DFT results

formula; case; functional; computed largest energy gap near the Fermi level [eV]; computed energy gap between occupied and unoccupied states [eV]; measured
chalcopyrite ZnSiAs2; Ge dopant on a Si site (Ge_Si), 1 of 8 replaced; DD-RSH-CAM; 1.663; 1.663; undoped ZnSiAs2 (I-42d): band gap = 1.74 eV